When the etch step SF6(g) → F (on 1 Ti) + SF5 (on 1 O) (SF6 breaking its S-F bond) on clean anatase TiO2(101) (1.16 nm² supercell) is calculated with r2SCAN+rVV10, the Bader charge of the reacting Ti atom at the transition state is 2.38 e, the Bader charge of the reacting O atom at the transition state is -1.04 e, the Bader charge of the reacting S atom at the transition state is 3.91 e and the Bader charge of the reacting F atom at the transition state is -0.65 e. When the transition state of the gas-phase protolysis HfCl4 + H2O2 → Hf(OOH)Cl3 + HCl (singlet path) is calculated with ωB97X-D3(BJ), the H-Cl distance (forming bond) is 1.41 Å and the Mayer bond order (MBO) of the H–Cl bond being formed is 0.69. We ran LDA on Ti-doped layered hexagonal Al0.75Sc0.25N with charge-compensating cation vacancies (Ti on 12.5%, vacancies on 4.17% of cation sites), layers held flat (fully relaxed Al28Sc12Ti6N48 supercell, one special quasi-random structure) (remark: not checked against measurements) and found that its energy relative to the wurtzite phase is -1.9 meV per formula unit. When the reaction MoOCl4 → MoOCl3* + Cl* on bare a-Al2O3 (supercell area 1.11 nm², p_gas = 10 Pa) is calculated with transition-state theory on rev-vdW-DF2//r2SCAN+rVV10 (remark: this method missed its lab check on sticking probabilities; one patch of a glass that a learned potential made; the adsorbed molecule has a nearly broken bond), the Arrhenius activation energy of the reaction from the adsorbed state at 250 °C is 0.81 eV and the log10 of the rate constant from the adsorbed state in s⁻¹ at 250 °C is 5.1. When (Sc, Ta) co-doped monoclinic Hf0.5Zr0.5O2 (P21/c) with 3.12% Sc and 3.12% Ta on the cation sites (fully relaxed Hf15Zr15ScTaO64 supercell, one special quasi-random structure) is calculated with PBEsol, the average clamped static dielectric constant is 19.6, the minimum principal static dielectric constant (clamped, constant strain) is 16.0, the intermediate principal clamped static permittivity ε^S is 20.4 and the ε_max^S (static, largest principal value) is 22.4. When the reaction O-H* + Hf(MeCp)2Me2 → O-Hf(MeCp)2Me* + CH4 (Hf(MeCp)2Me2 = dimethylbis(methylcyclopentadienyl)hafnium) at a full inhibitor layer of (dimethylamino)trimethylsilane (bound by SiMe3(NMe2) + H* → SiC3H9* + C2H7N; 2.5 per nm²) on amorphous HfO2 with 6.7 OH per nm² (1.19 nm² cell, gas at 10 Pa) is calculated with transition-state theory on r2SCAN+rVV10 (remark: not checked against measurements; a surface atom is drawn up, over an unknown barrier; an unconfirmed saddle; one patch of a glass that a learned potential made; with estimated vibrations), the log10 of the net rate per site in s⁻¹ at 150 °C, for this reaction in the absence of competing ones is -23.5, the log10 of the net rate per site in s⁻¹ at 250 °C, for this reaction in the absence of competing ones is -19.6 and the log10 of the net rate per site in s⁻¹ at 350 °C, for this reaction in the absence of competing ones is -17.0. We ran r²SCAN on an O atom (bonded to 1 In, 1 Ga and 1 Zn; 3.57 Å from the defect) at interstitial H (charge -1; as a hydroxyl; nearest metals Zn at 2.3 Å, Zn at 2.6 Å, In at 2.9 Å, In at 3.0 Å and In at 3.3 Å) in InGaZnO4 in a low-density amorphous state at 5.24 g/cm³ (remark: not checked against measurements; a learned potential made the glass; metals trap two of the electrons, and in HSE06 such forms are almost never as stable as charge +1; without the cell's charged background, about 0.2 eV higher per unit of positive charge; with the core hole its sign may differ) and found that its O 1s binding energy shift in the initial-state approximation, relative to the O mean in the pristine film is 0.43 eV and its initial-state contribution to the O 1s binding energy shift, referenced to the same atom with no defect present is -0.21 eV. We ran r2SCAN + transition-state theory with a kT/h prefactor on near-interface oxygen vacancy in a-Al2O3/a-InGaZn4O7 (1.9 Å into the amorphous Al2O3 from interface 1, total charge +2, reaction: H in the O vacancy + H on a nearby anion → the vacancy + H2) (remark: one path at one site in one model; the reactants have a lower arrangement; not checked against measurements) and found that its decadic logarithm of the forward rate constant in 1/s, corrected for zero-point energy, at 125 °C is 8.2 and its decadic logarithm of the forward rate constant in 1/s, corrected for zero-point energy, at 400 °C is 10.4. When the first transition state in the aqueous cleavage of the Si-F bond of Si(OH)2F-F by OH⁻ (3 further explicit waters, etchant at 1 mol/L, associative path; at this point: Si-O forms and H transfer) is calculated with ωB97M-V/SMD//B3LYP-D4, the Si-F Wiberg bond order (bond to the leaving group) is 0.56, the IAO partial charge of the central Si is 1.99 e, the IAO charge on the leaving F is -0.63 e and the WBI of the forming Si–O bond is 0.22. We ran r2SCAN-D4//PBE0-D3(BJ) on the gas-phase reaction OCHNCO → HCO + NCO (remark: not checked against measurements) and found that its enthalpy change for the reaction at 298 K is 384.0 kJ mol⁻¹. When a Si dangling bond (backed by three Si, a model of the Pb1 centre) with added SH near the interface of Si4O5N2/Si(001) interface (Si side of interface 2, d = 1.1 Å) is calculated with HSE06 (remark: one site in one model; the site was built around H, so may be tight; a lower structure may be missing; not checked against measurements), the passivation reaction energy (negative if exothermic) exchanging atoms with orthorhombic S8 and H2 molecules (Fermi level at mid-gap of Si) is -0.08 eV and the reaction energy for passivation by H2S with release of 1/2 H2 (EF at Si mid-gap, negative = exothermic) is 0.35 eV. We ran rev-vdW-DF2//r2SCAN+rVV10 on the reaction Al* + F* + NH3(g) → Al(NH2)* + HF(g) at a top Al atom (originally bonded to 5 F) on fivefold-coordinated site on the α-AlF3 (01-12) surface (1.92 nm² supercell) (remark: not checked against measurements) and found that its reaction energy ΔE for taking up the ligand is 0.42 eV. We ran rev-vdW-DF2//r2SCAN+rVV10 on the etch step (*Ge)(*Si)(*SiH)SiF + HF(g) → (*Ge)(*Si)SiF2 + *SiH2 (HF breaking the Si-Si dimer bond; Ge in place of one of the site's Si neighbours) on Si(100)-(2×1):H with one H on each dimer atom (1.18 nm² supercell) (remark: r2SCAN+rVV10 missed its lab check on barriers) and found that its activation barrier relative to the adsorbed state is 1.41 eV, its TS energy relative to separated reactants is 1.07 eV and its Ea,rev is 2.50 eV. We ran HSE06 on r2SCAN+rVV10 geometries on Y-substituted wurtzite Al0.67Sc0.33N (2.08% cation-site substitution) (σ = 0, Al31Sc16YN48 SQS (one configuration), lowest path found for P reversal of 48 f.u., no constraint on the path) (remark: not checked against measurements) and found that its energy barrier to polarisation reversal, ΔEb is 59.6 meV per formula unit. When randomly placed Al vacancies in ZrAl in Cmcm (6.2 per 100 lattice sites, or 12% of the Al sites) is calculated with r2SCAN on PBEsol geometries (remark: run without spin, though such a defect may be magnetic), the density of states at the Fermi level is 0.73 states/(eV atom). When a C atom (bonded to 2 H, C and S) of intact adsorbed EtSH on bare C54-TiSi2(001) (coverage 0.64 per nm²) is calculated with r2SCAN+rVV10 (remark: the thin slab distorts; the surface is metastable, as it has a lower form), the bonded C–H distance is 1.09 Å, the C–C bond length is 1.52 Å, the bonded C–S distance is 1.84 Å and the z − z(top heavy atom of the adsorbate-free surface) is 3.3 Å. We ran rev-vdW-DF2//r2SCAN+rVV10 on SiPh(OMe)3 adsorbed on 4H-SiC(0001), with one OH on each top Si atom (adsorbed without dissociation, 0.56/nm²) (remark: not checked against measurements; an idealized termination) and found that its Ead (negative values indicate attraction to the surface) is -0.81 eV. When LuNi2Ge2 in I4/mmm, tetragonal is calculated with HSE06 (remark: not checked against measurements), the a-axis ρ₀λ figure of merit in the constant-mean-free-path approximation is 12.4 ×10⁻¹⁶ Ω m², the resistivity–mean free path product for transport along c, constant-λ approximation is 8.00 ×10⁻¹⁶ Ω m² and the product of bulk resistivity and electron mean free path, averaged over current directions, with constant mean free path is 10.5 ×10⁻¹⁶ Ω m². When the reaction O-H* + HfCl4 → O-HfCl3* + HCl at a full inhibitor layer of bis(dimethylamino)dimethylsilane (bound by SiMe2(NMe2)2 + 2 H* → SiC4H13N* + C2H7N; 2.0 per nm²), less one molecule per cell, on a-WO3 surface (4.1 OH nm⁻²) representing the native oxide of tungsten (supercell area 1.46 nm², p_gas = 10 Pa) is calculated with transition-state theory on HSE06-D3(BJ)//r2SCAN+rVV10 (remark: not checked against measurements; an unconfirmed saddle; one patch of a glass that a learned potential made; with estimated vibrations), the Arrhenius activation energy of the reaction from the adsorbed state at 250 °C is 0.58 eV, the log10 of the rate constant from the adsorbed state in s⁻¹ at 250 °C is 7.5, the log kb (base 10, backward reaction, s⁻¹) at 250 °C is 4.5 and the log10 of the reactive uptake coefficient at 250 °C is 0.0. When the reaction RuCp2(g) + CH3CH(CH3)OH(g) → Ru(s) + 2 CpH(g) + CH3C(CH2)OH(g) is calculated with ωB97M(2) with measured sublimation enthalpies (remark: the same calculation in ωB97M-V missed its lab check), the reaction enthalpy ΔH at T = 298 K is 2.01 eV. We ran ωB97X-D3(BJ) on the reactant-side complex (gas-phase oxidative addition, RhCl(CO) + CH3CH2I → Rh(C2H5)ClI(CO)) (S = 1) and found that its C-I internuclear distance for the bond broken in going from reactants to products is 2.14 Å, its MBO(C–I) for the bond broken during the reaction is 1.00, its Rh-C internuclear distance for the bond formed in going from reactants to products is 3.76 Å, its Rh–C Mayer BO (bond made in the reaction) is 0.00, its Rh-I internuclear distance for the bond formed in going from reactants to products is 2.76 Å and its Rh–I Mayer BO (bond made in the reaction) is 0.49. We ran PBE0-D3(BJ)//ωB97X-D3(BJ) on the gas-phase dissociation InMe(OMe) → InMe + OCH3 (remark: not checked against measurements) and found that its bond dissociation energy at 0 K is 1.76 eV. When the elementary step Ni(PF3)3* + * → Ni(PF3)2* + PF3* on Si-terminated NiSi2(111) is calculated with harmonic transition-state theory on RPBE//rev-vdW-DF2 (remark: the saddle has no imaginary mode on a rigid slab), the log10 kf(200 °C) in s⁻¹ is 10.6, the log10 kf(300 °C) in s⁻¹ is 10.9, the log10 kf(400 °C) in s⁻¹ is 11.1 and the log₁₀(k_−1/s⁻¹), reverse step, per site with θ = 1 for each reacting adsorbate, T = 300 °C is 8.2. We ran DLPNO-CCSD(T)/CBS//B3LYP-D4 plus ωB97M-V/SMD solvation on the Si-C bond-breaking step in wet etching of low-k SiCOH (modeled by the Si(OH)3-CH3 cluster) by HF in water (explicit solvation by 3 further H2O, 1 mol dm⁻³ etchant, by an associative mechanism) (remark: this method missed its lab check) and found that its Gibbs free energy of association of the separated reactants into the reactant complex at 25 °C is 25.2 kJ mol⁻¹, its G(TS1) − G(separated reactants) for Si–F bond formation with H transfer at 25 °C is 82.2 kJ mol⁻¹, its Gibbs free energy change for forming the intermediate adduct from the separated reactants at 25 °C is 74.5 kJ mol⁻¹, its TS2 free energy relative to the reactants at infinite separation (Si-C breaking, transfer of 2 H, T = 25 °C) is 170.2 kJ mol⁻¹ and its Gibbs free energy change from the separated reactants to the product complex at 25 °C is -92.1 kJ mol⁻¹. When an ordered monolayer of the thiol C12H26S (R-SH → RS* + H*, R = dodecyl, H* on a surface anion) on bare rutile SnO2(110) is calculated with optB88-vdW on rev-vdW-DF2 geometries (remark: not checked against measurements; sensitive to the slab's thickness; a small difference, which magnifies errors; at one density or more, the slab's gap closes, so charge may pass between its sides), the ΔE_rxn per additional molecule for a coverage change from 3.11 to 4.66 nm⁻² (exothermic if negative) is -1.5 eV. We ran r²SCAN on slip by 1/2[1-10] on (110) in HfN in Fm-3m (under 2% tensile biaxial strain in the plane) (remark: not checked against measurements) and found that its unstable stacking-fault energy, relaxed only along the normal is 1310 mJ/m², its position of the unstable stacking fault as a fraction of the slip vector (normal relaxation only) is 0.3 and its theoretical shear strength from the maximum slope of the γ-surface slip path, with relaxation only perpendicular to the slip plane is 23.20 GPa. When an isolated pair of neutral Au and Tl atoms (lowest electronic state found, spin-unrestricted) is calculated with scalar-relativistic r2SCAN, the net number of unpaired electrons at 0.45 Å is 2, the net number of unpaired electrons at 0.6 Å is 2, the net number of unpaired electrons at 0.7 Å is 2, the net number of unpaired electrons at 0.8 Å is 2, the net number of unpaired electrons at 0.9 Å is 2 and the net number of unpaired electrons at 1 Å is 2. We ran LAK on Hf2Cd in I4/mmm, tetragonal (at the r2SCAN equilibrium geometry) and found that its Fermi velocity averaged over the Fermi surface is 4.73 ×10⁵ m/s. We ran HISS on the v_Si defect in alpha-quartz SiO2 (μ_tot(q = -3) = 1 μB, μ_tot(q = -4) = 0 μB, q = -4 in a metastable atomic configuration) (remark: an unsure charge correction; from an extrapolated curve; such values missed their lab check) and found that its Franck–Condon energy EFC in final charge state -3, from the ground-state geometry of initial charge state -4 is 2.49 eV. We ran DLPNO-CCSD(T)/CBS//B3LYP-D4 plus ωB97M-V/SMD solvation on the aqueous cleavage of the Si-N bond of SiH2(NH2)-NHSiH3 (a cluster model of hydrogen-rich nitride or polysilazane) by OH⁻ (3 further explicit waters, etchant at 1 mol/L, associative path) (remark: this method missed its lab check; ωB97M-V's Si-N barriers are far below those from measured etch rates) and found that its activation free energy at 25 °C (largest rise from the reactants or any earlier minimum) is 56.3 kJ mol⁻¹ and its log10 of the reaction rate per bond in 1/s from the Eyring equation at 25 °C with 1 M etchant is 2.9. When a 2-atom W cluster on monolayer MoS2 (lowest heaped or upright form) is calculated with r2SCAN+rVV10, the d_min(W-W) in the cluster is 2.22 Å, the d_min(S_surf) is 2.40 Å, the Σq_Bader over the cluster atoms is 0.69 e, the μ_spin(cluster), Hirshfeld is 1.3 Bohr magnetons and the cluster/support interaction energy with the isolated cluster kept at its adsorbed geometry (positive for attraction) is 2.26 eV. We ran G0W0 from r2SCAN + r2SCAN relaxation energies on the Ce_La defect in hexagonal La2O3 (remark: less sure for a partly filled d or f shell; r2SCAN misplaces the host's 4f levels; the host's gap may be too narrow; a doubtful quasiparticle; not converged with the cell's size; not checked against measurements) and found that its (+/0) defect level above the top of the valence band is 2.88 eV.